First-principles data

crystal & space group & system & theory & remark & result \\
\hline
T-phase (P42/nmc) Hf$_{0.5}$Zr$_{0.5}$O$_{2}$ (101) film with 3 layers of metal ions and vacuum on both sides & - & clean slab, Hf and Zr on alternating planes, indexed to a 3.6 × 3.6 × 5.2 Å bulk cell & r2SCAN+rVV10 & not checked against measurements; it may have no barrier to the lower form; only metastable & mean bond length in cation layer 1 (counted from the face with the higher vacuum level) 2.161 Å; mean bond length in cation layer 2 (counted from the face with the higher vacuum level) 2.158 Å; mean bond length in cation layer 3 (counted from the face with the higher vacuum level) 2.160 Å \\
clean C54-TiSi$_{2}$(001) & - & bis(cyclopentadienyl)dihydridomolybdenum adsorbed, simulation cell cross-section 1.57 nm² & r2SCAN+rVV10 & the adsorbed molecule has a nearly broken bond; the slab has a lower form & change in the cell's dipole moment on adsorption (positive if its positive end points outward) 0.19 e Å; change in work function on adsorption -0.25 eV; zero-point correction to the adsorption energy -0.06 eV; harmonic entropy of adsorption (250 °C, 1 bar) -194 J/(mol K) \\
OH-covered wurtzite CoO(0001) (5.7 bridging OH/nm²) as a model for the native oxide on Co & - & reaction pyridine → C5H4N* + H* (by C-H scission), simulation cell cross-section 1.40 nm² & r2SCAN+rVV10 & other bonds change too & Bader charge of the reacting Co atom at the transition state 1.22 e; Bader charge of the reacting O atom at the transition state -1.21 e; Bader charge of the reacting C atom at the transition state 0.16 e; Bader charge of the reacting H atom at the transition state 0.43 e \\
bare (111) facet of bixbyite-structured Y$_{2}$O$_{3}$ & - & ligand transfer O* + SOCl2 → O-SOCl* + Cl*, which hands Cl to a top Y atom (originally bonded to 5 O), 1.94 nm^2 surface supercell & RPBE//r2SCAN+rVV10 & not checked against measurements & adsorption energy before reaction (negative if bound) -0.36 eV; reaction energy (from the separated reactants to the product) -0.54 eV \\
aqueous oxidation of the Si-H bond of Si(OSiH3)3-H (a cluster model of silicon's native oxide) by H2O2 & - & 3 additional explicit water molecules, 1 M etchant, stepwise oxidation & DLPNO-CCSD(T)/CBS//B3LYP-D4 plus ωB97M-V/SMD solvation & this method missed its lab check; the change with temperature is unreliable & log10 of the Eyring rate per bond in s⁻¹ (80 °C, 1 mol/L of etchant) -7.6 \\
monoclinic HfO$_{2}$ & - & interstitial H adjacent to interstitial H ($\mathrm{H_{i}}$–$\mathrm{H_{i}}$), total magnetization (μB): 0 for q = 0, 1 for q = -1 & DFT-r2SCAN & one charge is never the lowest (negative U); one vibration describes it poorly; one charge would lose its carrier to a band; from an extrapolated curve; such barriers missed their lab check, and real ones can be far lower & Marcus capture barrier (electron capture at charge 0) 0.37 eV \\
gas-phase ion-pair formation e⁻ + RhCp(PH3) → RhCp⁻ + PH3⁺ + e⁻ & - & - & B2GP-PLYP-D3(BJ)//ωB97X-D3(BJ) & not checked against measurements; a ground state's spin is unsure & thermochemical threshold energy at 0 K 10.75 eV \\
(10$\bar{1}$1)-oriented, silicon-terminated hexagonal MoSi$_{2}$ with an atomic hydrogen overlayer & - & cell cross-section 1.07 nm^2 & RPBE//rev-vdW-DF2 & not checked against measurements & mean formation energy per adsorbate (0.9 per nm², against H2(g)) -0.31 eV; mean formation energy per adsorbate (3.7 per nm², against H2(g)) -0.27 eV; mean formation energy per adsorbate (5.6 per nm², against H2(g)) -0.22 eV; mean formation energy per adsorbate (11.2 per nm², against H2(g)) -0.16 eV; mean formation energy per adsorbate (13.1 per nm², against H2(g)) -0.13 eV; mean formation energy per adsorbate (15.0 per nm², against H2(g)) -0.12 eV \\
the gas-phase ion-pair formation e⁻ + GaMe3(CO) → GaMe3⁻ + CO⁺ + e⁻ & - & - & CCSD(T)//ωB97X-D3(BJ) & not checked against measurements & thermochemical threshold energy at 0 K 14.28 eV \\
amorphous indium gallium zinc oxide with an atomic ratio of In:Ga:Zn = 3:2:1 & - & O atom (neighbours Ga at 1.87 Å (which has 3 O), Ga at 1.87 Å (4 O), Zn at 1.93 Å (4 O); 3.17 Å from the defect) at an O vacancy (charge +1; the missing O was bonded to 1 In, 1 Ga and 1 Zn; nearest metals Ga at 1.9 Å, Zn at 2.5 Å, In at 2.6 Å, In at 3.1 Å and Ga at 3.4 Å) & LAK on r2SCAN geometries & a learned potential made the glass; it may ionize in a larger cell; this form is never the stable one in HSE06 & net s spin on the atom (in its PAW sphere) 0.006 electrons; net p spin on the atom (in its PAW sphere) 0.048 electrons \\
polycrystalline fcc Rh BEOL interconnect line with a 1 nm non-conducting liner & - & trench twice as deep as wide, 295 K, diffuse walls, grain length three times the conductor's width & LAK + a Boltzmann-Landauer line model & not checked against measurements; some of the line model's inputs missed their lab checks; the functionals differ widely on the bulk resistivity & resistance per length (12 nm wide trench) 412 Ω/μm \\
gaseous AlMe3(PH3) & - & name: trimethyl(phosphine)aluminium & B2GP-PLYP-D3(BJ)//ωB97X-D3(BJ) & not checked against measurements; the ion is at best metastable; a dipole-bound anion wouldn't show in this basis & adiabatic electron affinity -0.26 eV \\
wurtzite AlN co-doped with Zn (16.7% of cation sites) and Ge (16.7% of cation sites) & - & single-domain, fully relaxed Al$_{32}$Zn$_{8}$Ge$_{8}$N$_{48}$ supercell, one special quasi-random structure & r2SCAN+rVV10 & - & clamped-ion piezoelectric constant e33 -0.59 C/m²; internal-strain part of the piezoelectric constant e33 1.71 C/m²; clamped-ion elastic constant C33 472 GPa \\
CCO on Ru(0001) & - & - & RPBE//rev-vdW-DF2 & the same calculation in rev-vdW-DF2 missed its lab check & formation energy (against CH4(g), H2O(g) and H2(g)) 3.12 eV \\
amorphous In-Ga-Zn oxide (In:Ga:Zn = 1:1:4) & - & Zn atom (bonded to 4 O; 3.85 Å from the defect) at interstitial H (charge -1; as H on metal; nearest metals In at 1.8 Å, Ga at 2.4 Å, Zn at 2.6 Å, Zn at 2.7 Å and Ga at 3.3 Å) & DFT-r2SCAN & such values missed their lab check; a learned potential made the glass; usually not the lowest form at this charge & quadrupole coupling C_Q of ⁶⁷Zn -20.5 MHz; field-gradient asymmetry η 0.53 \\
N$_{2}$OSi$_{2}$ & No. 36 & O-on-N antisite defect adjacent to a Si vacancy defect ($\mathrm{O_{N}}$–$\mathrm{Vac_{Si}}$), charge state -3 & DFT-r2SCAN & such values missed their lab check & initial-state N 1s binding-energy shift from the perfect crystal (one atom 3.2 Å from the defect's centre) -4.22 eV; initial-state O 1s binding-energy shift from the perfect crystal (one atom 3.4 Å from the defect's centre) -1.54 eV; initial-state N 1s binding-energy shift from the perfect crystal (one atom 3.4 Å from the defect's centre) -1.90 eV; initial-state N 1s binding-energy shift from the perfect crystal (one atom 3.6 Å from the defect's centre) -1.82 eV \\
t-Hf$_{0.5}$Zr$_{0.5}$O$_{2}$:Yb (P42/nmc) with 12.5% Yb on the cation sublattice and 3.12% charge-compensating V_O on the O sublattice & - & zero stress, one Hf$_{14}$Zr$_{14}$Yb$_{4}$O$_{62}$ special quasirandom structure (SQS) & HSE06 on r2SCAN+rVV10 geometries & not checked against measurements; 4f levels left out & computed band gap (counting any defect levels) 5.58 eV \\
amorphous indium gallium zinc oxide with an atomic ratio of In:Ga:Zn = 2:2:1 & - & H atom (of a hydroxyl; nearest O at 0.969 and 2.32 Å; its O has Zn at 1.99 Å (which has 4 O), In at 2.26 Å (6 O), In at 2.47 Å (4 O)) at interstitial H (charge -1; as a hydroxyl; nearest metals Zn at 2.2 Å, In at 2.5 Å, In at 2.6 Å, Ga at 2.7 Å and Zn at 2.7 Å) & LAK on r2SCAN geometries & such values missed their lab check, which had only other elements; a learned potential made the glass; metals trap two of the electrons, and in HSE06 such forms are almost never as stable as charge +1; includes a lasting rearrangement of the glass & quadrupole coupling C_Q of ²H 0.292 MHz; field-gradient asymmetry η 0.04 \\
aqueous cleavage of the Si-N bond of Si(NHSiH3)3-NH2 (a cluster model of silicon nitride) by H2O2 (keeping its O-O bond) & - & associative pathway, 3 additional explicit waters, etchant concentration 1 mol/L & LC-ωPBE-D3(BJ)/SMD//B3LYP-D4 & this method missed its lab check; ωB97M-V's Si-N barriers are far below those from measured etch rates & Gibbs energy barrier at 25 °C (largest rise from the reactants or any minimum reached first) 55.4 kJ/mol; log10 of the Eyring rate per bond in s⁻¹ (25 °C, 1 mol/L of etchant) 3.1 \\
one Ta atom on free-standing monolayer 1T-PtS2 with one S vacancy in the upper face & - & - & RPBE on r2SCAN+rVV10 geometries & not checked against measurements; may not be converged; a trap on the path costs more to leave; from below, a trap on the path costs more to leave; assumes that the spin changes freely & barrier to pass through the sheet from where it lands (from above) 3.69 eV; barrier to pass through the sheet from where it lands (from below) 0.05 eV \\
O vacancy near the interface of a-HfO$_{2}$ on ML WS$_{2}$ & - & 2.1 Å into the amorphous HfO2 from interface 1, total charge +1, reaction: H in the O vacancy → the vacancy + H on a nearby anion & r2SCAN+rVV10 & one path at one site in one model; not checked against measurements & forward barrier 2.51 eV \\
hexafluorobutadiene adsorbed on dried amorphous SiO2, with strained, exposed Si and 1.4 free OH per nm² & - & not dissociated, surface concentration 0.69E14 cm-2 & r2SCAN+rVV10 & this method missed its lab check; one small patch, and a learned potential made the glass; the surface is metastable, as it has a lower form; at best metastable, as a reacted form is lower in r2SCAN+rVV10 & adsorption energy (negative if bound) -0.70 eV \\
In-Zn-O in the amorphous phase (In:Zn at. ratio 1:3) & - & O atom (neighbours Zn at 1.96 Å (which has 4 O), Zn at 2.01 Å (4 O), Zn at 2.04 Å (4 O), In at 2.27 Å (5 O); 2.68 Å from the defect) at interstitial H (charge 0; as H on metal; nearest metals Zn at 1.7 Å, Zn at 2.1 Å, Zn at 2.8 Å, Zn at 3.0 Å and Zn at 3.1 Å) & HSE06 on r2SCAN geometries & a learned potential made the glass; the structure isn't a minimum in HSE06; this form is never the stable one in HSE06 & isotropic ¹⁷O hyperfine coupling -25.2 MHz; principal ¹⁷O hyperfine value (smallest in size) -12.7 MHz; principal ¹⁷O hyperfine value (middle in size) -13.0 MHz; principal ¹⁷O hyperfine value (largest in size) -49.9 MHz \\
diamond cubic Si & Fd-3m & interstitial N next to interstitial O, charge 0, spin 1/2, about Cs symmetry, nucleus: Si with 1 O at 1.64 Å, 1 N at 1.74 Å and 2 Si at 2.32 to 2.33 Å, 2.94 Å from the atom with the most spin & DFT-HSE06 & this charge is never the stable one & net spin on the atom (in its Voronoi cell) 0.013 electrons; net s spin on the atom (in its PAW sphere) 0.003 electrons; net p spin on the atom (in its PAW sphere) 0.006 electrons \\
β-Si3N4 & P63/m & interstitial H, charge 0, spin 1/2, about C3h symmetry, nucleus: N with 3 Si at 1.74 Å, 2.44 Å from the atom with the most spin, mean of 3 alike & r2SCAN on HSE06 geometries & this charge is never the stable one; in a test radical the isotropic part was over 25% off the all-electron value & isotropic ¹⁴N hyperfine coupling a 6.28 MHz; axial ¹⁴N hyperfine coupling b (A∥ = a + 2b) 3.00 MHz \\
monoclinic O$_{2}$Zr & - & C-on-O substitution adjacent to interstitial H ($\mathrm{C_{O}}$–$\mathrm{H_{i}}$), net charge +3, oxygen site of coordination number 3, defect symmetry C1 & HSE06 at r2SCAN's lattice & - & bond length C-H (at the defect) 1.089 Å \\
an extra Li atom in amorphous Zr2Al2O7 & - & charge 0, mean over cells' lowest sites & DFT-r2SCAN & this method missed its lab check; a learned potential made the glass; charge or spin leaves the guest in some cells & distance from Li to its nearest atom 1.92 Å \\
dissociation of CuCl(C$_{2}$H$_{4}$) into Cu(C$_{2}$H$_{4}$) and Cl in the gas phase & - & - & r2SCAN-D4//ωB97X-D3(BJ) & not checked against measurements & bond dissociation energy at 0 K 5.35 eV \\
NH$_{2}$/H-terminated AlN(10$\bar{1}$0) (one NH$_{2}$ on each top-layer Al, one H on each top-layer N) & - & Al atom (in CH3Al; bonded to C, and to 3 N of the surface) of the adsorbed product of the step N-H* + N-AlMe2* → (N)2AlMe* + CH4 (earlier: AlMe3 monomer binds at N-H and loses Me as CH4), surface coverage 1.08 nm⁻² & PBEsol ΔSCF on r2SCAN+rVV10 geometries & its lab check passed, but had no case like this; the product may have lower forms & core-level Al 2p3/2 binding-energy shift (relative to the substrate's own line) 0.18 eV \\
GaInO$_{4}$Zn & No. 10 & Li-on-Zn substitution adjacent to a N-on-O substitution ($\mathrm{Li_{Zn}}$–$\mathrm{N_{O}}$), Ga and Zn ordered in rows, charge +3, C1 symmetry, local vibrational mode: the highest of 3 found about its light atoms & PBEsol at r2SCAN's lattice & its lab check passed, but had no case like this; further local modes may be missing & harmonic wavenumber 1114 cm-1 \\
amorphous indium gallium zinc oxide with an atomic ratio of In:Ga:Zn = 4:2:3 & - & O atom (bonded to 1 In, 1 Ga and 1 Zn; 3.48 Å from the defect) at an O vacancy holding one H (charge +1; as H on metal; the missing O was bonded to 2 In and 2 Zn; nearest metals In at 2.0 Å, Zn at 2.2 Å, In at 2.3 Å, Zn at 2.6 Å and In at 3.4 Å) & LAK on r2SCAN geometries & such values missed their lab check; a learned potential made the glass & quadrupole coupling C_Q of ¹⁷O 4.54 MHz \\
the transition state of the gas-phase ligand exchange MoCl5 + Si2H6 → MoHCl4 + SiH3SiH2Cl & - & doublet path & ωB97X-D3(BJ) & - & Mo-Cl distance (breaking bond) 2.49 Å; Mo-Cl Mayer bond order (breaking bond) 0.66; Si-H distance (breaking bond) 1.66 Å; Si-H Mayer bond order (breaking bond) 0.36; Mo-H distance (forming bond) 1.75 Å; Mo-H Mayer bond order (forming bond) 0.52 \\